CH3CNHCH* → CH3CNCH* + H* on Co/Si-terminated CoSi2(110) by rev-vdW-DF2 (remark: this method missed its lab check) -> barrier height from the adsorbed reactant to the transition state 1.31 eV